Simulation summary

The reaction O-AlEt2* + H2O → O-AlEt(OH)* + C2H6 (co-reactant's ligand exchange; following O-H* + AlEt3 → O-AlEt2* + C2H6; the grafted Al is bonded to one O and one OH of the surface) on monoclinic HfO$_{2}$(-111) bearing 2.3 terminal OH and 2.3 bridging OH per nm² (hydroxylated) (1.31 nm² surface cell) was studied in transition-state theory on r2SCAN+rVV10 (remark: this method missed its lab check on barriers; a higher saddle may lie on the way; the barrier may be largely the molecule's release from another site), where its log10 of the gas-surface reaction rate per available site (s⁻¹) at a reactant partial pressure of 1 Torr and 400 °C equals 5.0, its log10 surface reaction rate constant (s⁻¹, from the adsorbed state, 100 °C) equals -0.3, its log10 surface reaction rate constant (s⁻¹, from the adsorbed state, 200 °C) equals 2.5, its log10 surface reaction rate constant (s⁻¹, from the adsorbed state, 300 °C) equals 4.3 and its log10 surface reaction rate constant (s⁻¹, from the adsorbed state, 400 °C) equals 5.5.

the reaction Hf(cyclo[CCHCHCHCH])(CH3)2(Cp)* → Hf(CH3)2(Cp)* + cyclo[CCHCHCHCH]* on Hf/N-terminated HfN(100) was studied in harmonic transition-state theory on r2SCAN+rVV10//rev-vdW-DF2 (remark: the same calculation in rev-vdW-DF2 missed its lab check on barriers; a much lower path may exist), where its log10 k$_{f}$(200 °C) in s⁻¹ equals -14.3, its log10 k$_{f}$(300 °C) in s⁻¹ equals -9.5, its log10 k$_{f}$(400 °C) in s⁻¹ equals -6.2 and its log10(k$_{rev}$/s⁻¹) at 300 °C, per site at unit coverages equals -8.6.

Osmium at the cadmium position (OsCd) in zincblende cadmium telluride (net spin moment: 1 μB for charge +1, 2 μB for charge 0) was studied in DD-r2SCAN (remark: the spin is unsure; such values missed their lab check), where its vertical luminescence energy for conduction-band electron capture, initial defect charge +1 equals 0.56 eV, its vertical absorption energy for exciting an electron from the defect at charge 0 to the conduction band equals 1.08 eV, its vertical optical emission energy, defect to valence band, charge 0 before capture equals 0.72 eV and its vertical valence-band-to-defect transition energy, initial charge +1 equals 1.24 eV.

Within HISS, Ge on Y's site in cubic Y2O3 in Ia-3 (on the Y site with 6 O neighbours at a mean 2.28 Å, net spin 1 μB at charge 0 and 0 μB at charge -1) (remark: one charge is never the lowest (negative U)) is found to have a ΔQ in the one-dimensional configuration coordinate diagram (0/-1) of 5.76 amu^½ Å and a largest atom displacement on changing charge state, 0/-1 of 0.68 Å.

Within rev-vdW-DF2, gaseous Sn(C7H11N2)2 (C7H11N2 has SMILES CN(C)Cc1ccc[n-]1) (from the crystal, s.g. P21/c, 4 f.u./primitive cell) is found to have a lowest harmonic frequency of 28 cm^-1.

initially bare Rh(111), after adsorbing 12.1 I per nm² (0.75 nm² cell) was studied in r2SCAN+rVV10 (remark: a rebuilt layer, which a real surface needn't reach; r2SCAN+rVV10's magnetism here may be an artefact), where its number of back bonds broken in the simulation cell equals 9.

A C atom (bonded to O and 2 C, and to O of the surface) of intact adsorbed hexafluoroacetylacetone (enol) on clean β-Ga$_{2}$O$_{3}$(010) slab (surface coverage 0.73 nm⁻²) was studied in r2SCAN on r2SCAN+rVV10 geometries (remark: the surface is metastable, as it has a lower form; at best metastable, as a reacted form is lower; a bond of the surface opens), where its Bader charge on C in the ground state equals 1.17 e, its Bader charge on core-ionised C, counting the hole's positive charge equals 0.02 e and its number of electrons gained by the adsorbate on core-hole formation from Bader analysis, which overestimates the charge transfer equals 0.69.

Within DFT (r2SCAN), the phosphorus–yttrium complex (PSi–YHf) in hafnon (hafnium silicate) (net charge 0 e) is found to have an atoms-in-molecules (AIM) charge of one hafnium atom 4.5 Å from the defect's center of 2.73 e and an average Bader charge of 2 O atoms 4.5 Å from the defect center of -1.48 e.

Within r2SCAN+rVV10 on rescaled rev-vdW-DF2 geometries, diffusion of O toward the bulk at the Ni/Si-terminated NiSi(111) surface (with b < a < c, O loading of 1.3 atoms/nm², from the most stable site in the first 2.15 Å beneath the surface to the most stable site 2.15–4.3 Å beneath it) (remark: not checked against measurements; a host atom moved far off its site; metastable, as a structure with a displaced host atom lies over 1 eV lower; the saddle leads to a state with a displaced host atom; not the effective barrier, as the route passes a lower minimum that would trap the atom) is found to have a saddle-point energy relative to the initial site, ZPE not included of 0.48 eV.

Within DFT (r2SCAN), In on Ta's site in amorphous Ni50Ta50 (mean over sites) (remark: this method missed its lab check; a learned potential made the glass; only 2 sites gave a value; sites were chosen for an easy hop of the host's atom) is found to have a ΔE$_{a}$ vs Ta self-diffusion, vacancy hop (barrier difference − binding) of -0.63 eV.

Within rev-vdW-DF2, O absorbed interstitially just under the Al-terminated NiAl(100) surface (3 O* per cell, areal density 4.5 nm⁻², weakest-binding one moved to its minimum-energy site in the first 2.15 Å under the surface, other O* staying adsorbed) (remark: the layer reconstructs the surface, and other reconstructions may be lower; a host atom moved far off its site) is found to have a Δz of O from the topmost clean-surface atoms (positive outward) of -1.60 Å, a d$_{min}$(O–Al) of 1.88 Å, a d$_{min}$(O–Ni) of 2.27 Å, a distance from O to its nearest O neighbor in the adlayer of 5.51 Å and a Bader charge on O of -1.77 e.

NH$_{2}$NH* on Ir(211) at an EtCp precoverage of 1.6 nm⁻² (1.82 nm² surface supercell) was studied in rev-vdW-DF2, where its net charge of the adsorbed species by Bader analysis equals -0.16 e, its ΔΦ (after minus before adsorption) equals -0.26 eV and its highest unscaled harmonic adsorbate frequency ω$_{max}$ equals 3367 cm^-1.

Within LAK with a full core hole on r2SCAN geometries, an O atom (of a hydroxyl; neighbours Zn at 1.98 Å (which has 4 O), Ga at 2.03 Å (5 O); H at 0.968 Å; 0.97 Å from the defect) at interstitial H (charge +1; as a hydroxyl; nearest metals Zn at 2.3 Å, Ga at 2.4 Å, Zn at 2.8 Å, Ga at 3.0 Å and Ga at 3.1 Å) in a-Ga-Zn-O (cation ratio Ga:Zn = 2:1) (spectral broadening 1 eV, measured ZnO peak used as the energy calibration standard) (remark: such values missed their lab check; a learned potential made the glass) is found to have an O K-edge absorption threshold (taken at a cross-section of 0.25 Mb) of 533.32 eV, an intensity-weighted mean energy of the O K-edge absorption (528–548 eV) of 539.54 eV, an energy position of peak 1 of 3 in the O K-edge X-ray absorption near-edge structure of 535.4 eV, an energy of the 2nd of 3 peaks in the O K-edge XANES of 540.2 eV and a hν at O K-edge XAS peak 3 of 3 of 545.1 eV.

Cr migration by the vacancy mechanism in Nb4N3 in I4/mmm (on Nb's site, paired with a vacancy of Nb) was studied in RPBE on r2SCAN geometries (remark: the same calculation in r2SCAN missed its lab check), where its diffusion activation energy at constant vacancy concentration equals 3.04 eV.

Within HSE06 on r2SCAN+rVV10 geometries, antipolar orthorhombic (Pbca) Hf0.5Zr0.5O2 with Ba on 6.25% of the cation sites and compensating vacancies on 3.12% of the O sites (clamped to the polar phase's (111) plane at +2% biaxial strain, in its own lowest orientation, one quasi-random Hf15Zr15Ba2O62 cell) (remark: not checked against measurements; the polar phase is strongly distorted) is found to have a HOMO offset relative to the polar Pca2_1 film, with levels aligned at the anions of -0.21 eV and a conduction-band-minimum shift from the polar Pca21 film's value, anion-aligned of -0.04 eV.

Within HSE06 (partly with r2SCAN force constants) + T-matrix and Boltzmann transport, phosphorus at the beryllium position (PBe) in wurtzite beryllium oxide in #186 (q = +1, defect density 1×10²⁰ cm⁻³, without phonon-carrier scattering, orientational average) (remark: the same calculation in r2SCAN missed its lab check on dopants that give free carriers; the defect's scattering is probably a little low; from a small supercell, whose images affect the defect strongly) is found to have a lattice thermal conductivity κ$_{L}$ at room temperature for a boundary mean free path of 20 nm of 39.8 W/(m·K), a lattice thermal conductivity κ$_{L}$ at room temperature for a boundary mean free path of 100 nm of 74.8 W/(m·K) and a lattice thermal conductivity κ$_{L}$ at room temperature for a boundary mean free path of 1000 nm of 102 W/(m·K).

The band of the Al-Cl stretch of Cl bonded to Al (one mode per cell) at the reacting site after the step MoCl5 → MoCl4* + Cl* on pristine Al(111) slab (1.1 nm² supercell) was studied in r2SCAN+rVV10 (remark: the product may have lower forms), where its d$_{avg}$ of the bonds involved in the stretching mode equals 2.170 Å and its bond-parallel Cartesian force constant k$_{∥}$ between the two bonded atoms equals 10.2 eV/Å².

A Zn atom (neighbours O at 1.93, 2.04, 2.04 and 2.13 Å; nearest metal In at 2.97 Å; 3.3 Å from the defect) at an O vacancy holding one H (charge 0; as H on metal; the missing O was bonded to 1 In and 2 Ga; nearest metals Ga at 1.8 Å, Ga at 2.0 Å, In at 2.4 Å, Zn at 3.3 Å and In at 3.6 Å) in amorphous phase of In-Ga-Zn-O with 1:3:2 cation stoichiometry was studied in DFT (r2SCAN) (remark: not checked against measurements; a learned potential made the glass; the isotropic part lacks core polarization; this form is never the stable one in HSE06), where its Fermi contact term a$_{iso}$ for ⁶⁷Zn equals 30.7 MHz, its smallest-magnitude ⁶⁷Zn A-tensor principal component equals 29.1 MHz, its intermediate-magnitude principal component of the zinc-67 hyperfine interaction equals 29.6 MHz and its principal ⁶⁷Zn hyperfine coupling constant of largest magnitude equals 33.3 MHz.

An O atom (bonded to 2 In and 1 Zn at 2.02 to 2.12 Å) in amorphous In-Zn oxide (In:Zn = 1:2) (defect-free, quenched sample 6) was studied in LAK on r2SCAN geometries (remark: such values missed their lab check; a learned potential made the glass), where its ¹⁷O quadrupole coupling constant (C_Q) equals 4.15 MHz.

Within LAK on r2SCAN geometries, a Zn atom (bonded to 4 O at 1.94 to 1.99 Å) (the higher in coupling of 2 such) in amorphous phase of In-Ga-Zn-O with 5:1:6 cation stoichiometry (melt-quench model no. 7, without defects) (remark: such values missed their lab check; a learned potential made the glass) is found to have a nuclear quadrupole coupling constant C_Q of ⁶⁷Zn of 20.8 MHz.

An O atom (bonded to 3 Ga; 3.38 Å from the defect) at an O vacancy with one H 2.2 Å away (charge -1; as H on metal; the missing O was bonded to 2 Ga and 1 Zn; the metals nearest to the vacant site are Ga at 1.6 Å, Ga at 1.7 Å, Zn at 2.4 Å, Ga at 3.0 Å and Ga at 3.1 Å) in a-Ga-Zn-O (cation ratio Ga:Zn = 5:1) was studied in DFT (r2SCAN) (remark: such values missed their lab check; a learned potential made the glass; metals trap two of the electrons), where its ¹⁷O quadrupole coupling constant (C_Q) equals 4.90 MHz and its EFG asymmetry parameter η equals 0.76.

Within hybrid DFT (HSE06), the gold–bismuth complex (AuSi–BiSi) in silicon-I (charge-state-specific ground-state geometry) (remark: the spin is unsure) is found to have a ΔE$_{f}$ (q = 0) at a hydrostatic volume change ΔV/V$_{0}$ = -1.5% of 167 meV, a ΔE$_{f}$ (q = 0) at a hydrostatic volume change ΔV/V$_{0}$ = +1.5% of -164 meV, a change in defect formation energy at -2% biaxial strain in the (001) plane, most favorable orientation, charge state 0 of 103 meV, a change in defect formation energy at +2% biaxial strain in the (001) plane, most favorable orientation, charge state 0 of -514 meV, a ΔE$_{form}$ (-1% strain, uniaxial stress ∥ [110], q = 0, most stable orientation) of -49 meV and a ΔE$_{form}$ (+1% strain, uniaxial stress ∥ [110], q = 0, most stable orientation) of -144 meV.

Within r2SCAN+rVV10, the band of the rock of CH3 bonded to C (mixed with the C-C stretch of CH3 bonded to C; the lower in wavenumber of 2 such; one mode per cell) at the reacting site before the step O-SiH2(NEt2)* + H2O → O-SiH2(OH)* + HNEt2 (earlier: SiH2(NEt2)2 binds at O-H and loses NEt2 as HNEt2) on a-InGaZnO$_{4}$ surface at a coverage of 6.9 OH/nm² (1.2 nm² supercell) (remark: such values missed their lab check in r2SCAN+rVV10; one small patch, and a learned potential made the glass) is found to have an ω$_{harm}$ of 1095 cm^-1 and a harmonic wavenumber after deuteration (H → D) of 917 cm^-1.

Within vdW-DF2, cyclopentadienylcobalt dicarbonyl on clean Pt(111) (non-dissociative adsorption, θ = 0.94 nm⁻²) (remark: the same calculation in r2SCAN+rVV10 missed its lab check) is found to have an adsorbate binding energy E$_{b}$ (more negative = stronger binding) of -1.74 eV.

Sc in place of one Al atom 2.8 Å below the Al-terminated RuAl(100) surface was studied in RPBE on rescaled rev-vdW-DF2 geometries (remark: the same calculation in rev-vdW-DF2 missed its lab check on pure metals), where its E$_{f}$(Sc_Al) with respect to solid Sc and Al equals 0.33 eV and its segregation energy relative to the equivalent site 5.8 Å below the surface (negative if this site is favored) equals -0.02 eV.

An O atom (bonded to 2 Ga and 1 Zn; 2.47 Å from the defect) at interstitial H (charge -1; as a hydroxyl; nearest metals Ga at 2.5 Å, In at 2.7 Å, Ga at 2.9 Å, In at 2.9 Å and Ga at 3.1 Å) in amorphous In-Ga-Zn oxide (In:Ga:Zn = 2:3:1) was studied in DFT (r2SCAN) (remark: such values missed their lab check; a learned potential made the glass; metals trap two of the electrons, and in HSE06 such forms are almost never as stable as charge +1), where its ¹⁷O quadrupole coupling constant (C_Q) equals 4.83 MHz and its EFG asymmetry parameter η equals 0.59.

Within harmonic transition-state theory on RPBE//rev-vdW-DF2, the surface step Ru(acac)2(CO)$_{2}$* → Ru(CH$_{3}$C(O)CHC(CH$_{2}$)O)(acac)(CO)$_{2}$* + H* on a slab of Ru(0001) carrying 5.0 preadsorbed O atoms per nm² (1.59 nm² cell, acac: acetylacetonate) (remark: any barrier to entering the layer is left out; may be too fast, as any rise to the separated fragments isn't counted) is found to have a log₁₀ of the reaction probability per gas-surface collision at 300 °C, without blocking by the layer of -18.9.

Ta/Cu(111) (single adatom, 3% biaxial tensile strain) was studied in RPBE (remark: not checked against measurements), where its adatom migration barrier for hopping in the most favourable direction equals 0.063 eV.

gaseous Mo(CO)5(thf)⁺ (cation of: pentacarbonyl(tetrahydrofuran)molybdenum) was studied in ωB97M-V//ωB97X-D3(BJ), where its spin degeneracy of the electronic ground state equals 2.

Within r2SCAN on HSE06 geometries, the scandium–yttrium complex (ScZr–YZr) in baddeleyite (zirconia) (charge -1, spin 1/2, about C1 symmetry, nucleus: Sc with 7 O at 2.08 to 2.28 Å, part of the defect, 2.15 Å from the atom with the most spin) (remark: not checked against measurements; this charge is never the stable one) is found to have an e²qQ/h of ⁴⁵Sc of 6.58 MHz.

the aqueous oxidation of the Ge-Ge bond of Ge(OGeH3)2(GeH3)-GeH3 (a cluster model of germanium under its native oxide) by H2O2 (3 extra explicit H2O, [etchant] = 1 M, multistep oxidation pathway) was studied in ωB97M-V/C-PCM//B3LYP-D4 (remark: this method missed its lab check), where its Gibbs energy change ΔG for forming the prereaction complex from the separated reactants at 25 °C equals 32.9 kJ mol⁻¹, its Gibbs free energy change for forming the intermediate adduct from the separated reactants at 25 °C equals 92.9 kJ mol⁻¹, its G$_{rel}$ of TS2 (Ge–O formation, Ge–Ge and O–O scission, 25 °C, zero at isolated reactants) equals 127.9 kJ mol⁻¹ and its product-complex free energy at 25 °C, referenced to the free reactants equals -351.8 kJ mol⁻¹.

The nearest metal to an H on metal at an O vacancy holding one H (charge +1) in amorphous In-Ga-Zn oxide (In:Ga:Zn = 2:1:1) was studied in HSE06 on r2SCAN geometries (remark: such values missed their lab check; a learned potential made the glass), where its arithmetic mean of the unsigned ⁷¹Ga quadrupole couplings C_Q (eQV_zz/h) at 8 such gallium sites equals 19.3 MHz, its ⁷¹Ga QCC magnitude (C_Q), min. of 8 sites where the metal is Ga equals 6.3 MHz, its largest magnitude of the ⁷¹Ga quadrupole coupling constant C_Q over 8 sites where the metal is Ga equals 27.5 MHz and its standard deviation (1σ) of the magnitude of the ⁷¹Ga quadrupolar coupling constant C_Q over 8 sites where that atom is Ga equals 6.6 MHz.